Computed values

Task: estimate the SevenNet-l3i5+D3(BJ) (machine-learned potential) result for GaAl4As4P (I-4).
Answer: E_f -0.45 eV/atom

Q: What does PBEsol give for a (100)-oriented Pd2Ni3 surface (C2/m) (t_film = 11.2 Å)?
A: The N(E) within ~0.2 eV of E_F is 1.710 states/eV per atom, the spin polarization P close to the Fermi level is -80.03 % and the max. atomic spin moment m_s is 0.879 μB.

Task: estimate the LDA result for Fe3CoPtNi (P3m1).
Answer: cell length a 3.974 angstrom, c-axis lattice parameter 4.960 angstrom, ρ_calc 11.76 g/cm³, average distance from each atom to its closest neighbor 2.369 angstrom and smallest interatomic separation 2.315 angstrom

Q: What does PBEsol give for a sheet of Si3AsP2?
A: The average distance from each atom to its closest neighbor is 2.290 angstrom, the thickness d from the bottommost to the topmost atom is 4.832 angstrom, the average distance from P to its 3 nearest neighbors is 2.282 angstrom and the average distance from As to its 3 nearest neighbors is 2.375 angstrom.

Task: estimate the PBE result for a (0001)-oriented NaMo3Se3 surface (P63/m) (t_film = 4.5 Å).
Answer: electron affinity χ 4.25 eV

Q: What does PET-OMat-S (machine-learned potential) give for the (110) surface of RuNiGe2 (P4/mmm) (4.3 Å film)?
A: The surface energy per unit area is 0.78 J/m².

Q: What does LDA give for a neutral fluorine vacancy defect in Mg3FCl5 (P3m1) (36-atom supercell) (remark: doubtful)?
A: The net spin magnetic moment per cell is 0.000 μB and the max. atomic spin moment m_s is 0.000 μB.

Task: estimate the r2SCAN result for a (100)-oriented ordered Cs0.5Rb0.5O surface (Imm2) (t_film = 8.4 Å).
Answer: E_vac − E_VBM 1.97 eV